Crystal	System	Theory	Remark	Bader charge of the attacked Nb [e]	Bader charge of the leaving O [e]	Bader charge of the molecule's O [e]	Bader charge of the transferred H [e]
amorphous Nb$_2$O$_5$ network	reaction Nb-O + H2O → Nb-OH + H-O of one molecule with one Nb-O bond, at one typical 2.05 Å bond of the attacked NbO7 unit, leaving O shared by 2 Nb with a bond angle of 110°, product-state values	r²SCAN+rVV10	a learned potential made the glass; other bonds change too; the attacked bond doesn't fully break	2.89	-1.24	-1.24	0.66